Computed values

r2SCAN meta-GGA gives orthorhombic Ag2BiCuAl4O12 [No. 47] a compression modulus of 219 GPa. r2SCAN+U gives AgMnTeO6 [C2] a compression modulus of 116 GPa. r2SCAN+rVV10 predicts that rhombohedral Tl2Ba5F12 [No. 166] has a compression modulus of 40 GPa. r2SCAN meta-GGA predicts that V2W2O11 [Pbam] has a compression modulus of 33 GPa. r2SCAN meta-GGA predicts that MoSn15Ge8Si7As [P1] has a compression modulus of 57 GPa. r2SCAN meta-GGA gives monoclinic CoNiBeSi [No. 4] a compression modulus of 200 GPa. r2SCAN+rVV10 predicts that orthorhombic Na2TiAs2 [No. 72] has a compression modulus of 32 GPa. r2SCAN meta-GGA predicts that dolomite-type BaSn(BO3)2 has a compression modulus of 108 GPa. r2SCAN meta-GGA predicts that Ti3C2Sb [P-3m1] has a compression modulus of 163 GPa. r2SCAN meta-GGA predicts that orthorhombic BaLaAg10 [No. 47] has a compression modulus of 71 GPa. r2SCAN meta-GGA predicts that orthorhombic Pb2Al2O5 [No. 55] has a compression modulus of 17 GPa. r2SCAN meta-GGA predicts that HfTi7N8 [Fm-3m] has a compression modulus of 291 GPa. r2SCAN+rVV10 predicts that tetragonal Ti5Fe2Ru8Sn2Si3 [No. 139] has a compression modulus of 229 GPa. r2SCAN meta-GGA predicts that orthorhombic CaPtO3 [No. 63] has a compression modulus of 170 GPa. r2SCAN meta-GGA predicts that rhombohedral SrSc7As4S4 [No. 166] has a compression modulus of 88 GPa. r2SCAN meta-GGA predicts that orthorhombic RhGeP [No. 31] has a compression modulus of 158 GPa. r2SCAN+rVV10 gives orthorhombic ThRu2P2 [No. 62] a compression modulus of 204 GPa. Measurements on YAl2 (Fd-3m) find a bulk modulus of 80 GPa. r2SCAN meta-GGA predicts that hexagonal YAl2 [No. 194] has a compression modulus of 85 GPa. r2SCAN meta-GGA gives half-Heusler NbIrGe a compression modulus of 206 GPa. r2SCAN meta-GGA gives FeAlGe [I4mm] a compression modulus of 134 GPa. r2SCAN+rVV10 gives orthorhombic Mn3SnBi [No. 62] a compression modulus of 51 GPa. r2SCAN+rVV10 predicts that CsGaO2 [I-42d] has a compression modulus of 77 GPa. r2SCAN+rVV10 gives orthorhombic CsV7Cr2Sn7Sb4 [No. 65] a compression modulus of 41 GPa. r2SCAN+rVV10 gives rhombohedral Ba4N2I [No. 166] a compression modulus of 28 GPa.